formula & space group & case & theory & remark & isotropic ¹⁹F hyperfine coupling a [MHz] & axial ¹⁹F hyperfine coupling b (A∥ = a + 2b) [MHz] \\
\hline
monoclinic ZrO2 & P21/c & Nb on Zr's site next to interstitial F, charge +1, spin 1/2, about C1 symmetry, nucleus: F with 2 O at 2.11 to 2.36 Å and 3 Zr at 2.25 to 2.44 Å, part of the defect, 2.11 Å from the atom with the most spin & HSE06 & a lower, rearranged state exists; in a test radical the isotropic part was over 25% off the all-electron value & 313 & 176 \\